Relaxed structures from a DFT study of the aqueous cleavage of the Ge-O bond of Ge(OGeH3)(OH)2-OGeH3 (a cluster model of GeO2) by acid hydrolysis with H3O⁺; 3 further explicit waters

They can include metastable forms and fragments. Learned potentials proposed many of the starting structures.

The reactants' complex (3 Ge, 17 H and 8 O atoms, charge +1, singlet), relaxed in B3LYP-D4 in a continuum of water:
28
pbc="F F F"
O -1.469 -1.238 -1.056
Ge 0.015 -0.342 -1.478
O 0.334 -0.38 -3.225
O -0.227 1.288 -0.856
Ge -1.565 2.495 -1.241
O 1.405 -1.074 -0.692
Ge 3.137 -0.443 -0.618
O 0.75 1.601 1.661
O -2.672 -0.492 1.285
O -0.487 -0.424 2.625
O 0.833 -2.383 1.63
H -1.475 -2.164 -1.35
H -0.377 0.036 -3.742
H -2.028 2.191 -2.672
H -0.873 3.854 -1.093
H -2.661 2.258 -0.194
H 3.993 -1.643 -1.037
H 3.215 0.739 -1.592
H 3.346 -0.034 0.845
H 1.707 1.444 1.649
H 0.464 1.542 0.715
H 1.034 -2.011 0.735
H -3.031 0.397 1.134
H -2.327 -0.783 0.406
H -1.39 -0.42 2.131
H 0.033 0.399 2.284
H 0.024 -1.246 2.275
H 0.29 -3.171 1.473

The products' complex (3 Ge, 17 H and 8 O atoms, charge +1, singlet), relaxed in B3LYP-D4 in a continuum of water:
28
pbc="F F F"
O -0.67 -1.376 1.515
Ge -0.524 0.374 1.788
O -0.182 0.587 3.515
O 0.685 1.141 0.764
Ge 2.47 1.465 1.098
O 0.072 -2.11 -1.036
Ge 1.898 -1.978 -1.23
O -1.348 -0.44 -2.297
O -3.443 -0.214 -0.821
O -0.147 1.759 -1.753
O -2.13 0.95 1.289
H 0.638 1.911 -2.301
H 0.195 1.458 3.722
H 2.515 2.467 2.259
H 3.108 0.116 1.448
H 2.954 2.048 -0.232
H 2.213 -2.928 -2.391
H 2.506 -2.422 0.105
H 2.215 -0.514 -1.567
H -0.866 0.455 -2.143
H -2.217 -0.388 -1.754
H -0.758 -1.155 -1.824
H -3.819 -1.066 -0.55
H -3.038 0.169 -0.006
H -0.143 -1.898 2.144
H 0.196 1.578 -0.842
H -2.182 1.917 1.206
H -0.199 -1.908 -0.108

An intermediate (3 Ge, 17 H and 8 O atoms, charge +1, singlet), relaxed in B3LYP-D4 in a continuum of water:
28
pbc="F F F"
O 1.665 -1.412 1.606
Ge 0.296 -0.893 0.599
O -0.405 -1.967 -0.64
O -0.473 0.675 0.936
Ge 0.4 2.276 1.156
O 1.549 -0.098 -0.662
Ge 3.413 -0.149 -0.775
O -1.066 -1.785 1.814
O 0.044 0.874 -2.534
O -3.36 -1.34 0.689
O -2.372 0.695 -1.013
H 1.397 -1.983 2.344
H 0.051 -1.858 -1.49
H -0.557 3.065 2.059
H 0.551 2.907 -0.234
H 1.747 1.975 1.823
H 3.768 -1.635 -0.843
H 3.896 0.555 0.493
H 3.68 0.624 -2.068
H -2.001 -1.658 1.419
H -1.09 -1.405 2.709
H 1.051 0.337 -1.438
H -0.849 0.852 -2.12
H 0.21 1.81 -2.727
H -3.14 -0.675 -0.005
H -3.69 -2.115 0.207
H -1.768 0.853 -0.247
H -2.946 1.475 -1.06

An intermediate (3 Ge, 17 H and 8 O atoms, charge +1, singlet), relaxed in B3LYP-D4 in a continuum of water:
28
pbc="F F F"
O -1.079 -2.673 -0.707
Ge -0.763 -0.999 -0.163
O -0.87 -1.384 1.63
O 0.881 -0.316 -0.093
Ge 2.285 -0.998 0.868
O -0.548 -0.475 -2.222
Ge 1.097 -0.224 -3.07
O -1.351 2.212 1.322
O -2.127 0.194 -0.161
O 0.858 2.393 0.059
O -0.657 0.734 3.261
H -1.013 -2.761 -1.671
H -1.625 -1.952 1.845
H 2.151 -2.526 0.852
H 3.51 -0.496 0.094
H 2.196 -0.406 2.281
H 1.98 -1.399 -2.65
H 1.591 1.143 -2.599
H 0.711 -0.255 -4.555
H -0.74 -0.116 2.744
H -1.784 1.497 0.75
H -0.465 2.403 0.825
H -1.268 -0.715 -2.829
H -2.309 0.529 -1.055
H 0.933 1.418 -0.107
H 0.79 2.802 -0.818
H -1.085 1.698 2.187
H -1.302 0.671 3.982

An intermediate (3 Ge, 17 H and 8 O atoms, charge +1, singlet), relaxed in B3LYP-D4 in a continuum of water:
28
pbc="F F F"
O -0.872 -1.853 -0.017
Ge -0.584 -0.208 0.599
O -1.162 0.325 2.199
O 1.203 -0.637 1.27
Ge 2.825 -0.157 0.469
O 0.129 0.959 -0.53
Ge 0.093 2.788 -0.417
O 1.296 -2.53 3.049
O -2.466 0.159 -0.028
O -2.701 -0.278 -2.552
O -0.071 0.081 -3.117
H -0.073 -2.397 0.067
H -0.429 0.366 2.834
H 3.834 -0.946 1.308
H 2.921 1.358 0.642
H 2.723 -0.625 -0.983
H 0.943 3.222 -1.615
H -1.378 3.213 -0.531
H 0.71 3.166 0.936
H 0.864 -2.257 3.875
H 1.254 -1.375 1.964
H 0.782 -3.296 2.744
H -2.6 0.019 -1.036
H -2.778 1.057 0.177
H -1.767 -0.168 -2.873
H -3.222 0.389 -3.025
H 0.113 0.379 -2.193
H 0.415 -0.751 -3.217

An intermediate (3 Ge, 17 H and 8 O atoms, charge +1, singlet), relaxed in B3LYP-D4 in a continuum of water:
28
pbc="F F F"
O -1.865 0.61 1.806
Ge -0.9 -0.102 0.475
O -0.131 -1.732 0.576
O 0.663 0.444 1.738
Ge 0.601 0.934 3.542
O -0.192 1.026 -0.731
Ge 0.664 2.619 -0.388
O 0.714 -0.415 -2.66
O 2.074 -1.91 -1.071
O -2.289 -0.724 -0.579
O -1.458 -1.716 -2.944
H -2.813 0.454 1.664
H -0.694 -2.389 0.134
H -0.18 -0.171 4.256
H -0.085 2.298 3.542
H 2.085 0.982 3.921
H -0.05 3.278 0.796
H 0.472 3.384 -1.705
H 2.139 2.304 -0.109
H 1.346 -1.014 -2.116
H 0.368 0.252 -1.962
H -0.118 -0.995 -2.867
H 1.392 -1.881 -0.356
H 2.865 -1.489 -0.698
H 1.524 0.084 1.469
H -2.934 -0.027 -0.778
H -1.358 -2.679 -2.882
H -1.839 -1.426 -2.07

An intermediate (3 Ge, 17 H and 8 O atoms, charge +1, singlet), relaxed in B3LYP-D4 in a continuum of water:
28
pbc="F F F"
O -0.192 0.369 1.821
Ge 0.239 -0.258 0.206
O 1.114 -1.786 -0.044
O -1.406 -1.279 0.054
Ge -1.666 -2.919 -0.806
O 1.929 0.776 0.38
Ge 2.219 2.419 1.227
O 3.822 -0.96 -0.21
O -0.234 0.733 -1.22
O -3.515 0.114 0.507
O -2.512 2.239 -0.822
H -1.072 0.073 2.106
H 2.083 -1.674 -0.131
H -1.061 -3.964 0.13
H -0.956 -2.791 -2.155
H -3.192 -2.983 -0.909
H 2.365 2.107 2.718
H 0.965 3.212 0.866
H 3.505 2.922 0.568
H 4.489 -1.19 0.457
H -2.272 -0.758 0.224
H 4.304 -0.883 -1.05
H 2.754 0.249 0.175
H 0.485 1.34 -1.46
H -3.288 0.943 0.007
H -4.306 -0.246 0.076
H -2.919 2.445 -1.677
H -1.682 1.75 -1.039
